First-principles data

| crystal | space group | system | functional | remark | result |
|---|---|---|---|---|---|
| NbMo | Cmmm | - | MACE-MPA-0 (machine-learned potential) | - | volume 16.8 Å3/atom |
| orthorhombic AlB3N4 | Imm2 | pressure: 4.5 GPa | rev-vdW-DF2 | doubtful | hole conductivity effective mass (directional harmonic mean) 1.124 m₀ |
| monoclinic Ge2In2STe4 | Cm | pressure: 2 GPa | r²SCAN+rVV10 | - | density of electronic states g(E) within roughly 0.2 eV on either side of the Fermi level 0.170 states/eV per atom |
| PdNi2 | Immm | -2% biaxial strain in the (010) plane | PBEsol | - | largest Pd–ligand distance in the first coordination shell 2.568 Å; (010) out-of-plane strain 2.748 % |
| orthorhombic TiWAl4 | F222 | - | EAM (force field) | without LO-TO splitting | highest phonon wavenumber at q = 0 (without LO–TO splitting) 309 cm^-1 |
| hexagonal MgZn4O5 | P63mc | - | rigid-ion Morse (force field) | - | bulk elastic modulus 144 GPa |
| monoclinic Y2Sc3AlN6 | C2/m | pressure: 10 GPa | r2SCAN | - | volume 11.5 Å3/atom |
| orthorhombic Hf3Nb4 | Fmm2 | -0.5% axial strain in the [010] direction | PBE | - | volume 19.7 Å3/atom |